crystal & symmetry & system & theory & bulk resistivity × MFP, c direction [10⁻¹⁶ Ω m²] \\
\hline
AgAlBaGe2 & I-4m2 & lattice fixed to that of BaMgAgGe2 & r2SCAN meta-GGA & 34.00 \\